- YScO3 [Ibca, orthorhombic]: r2SCAN bulk modulus 162 GPa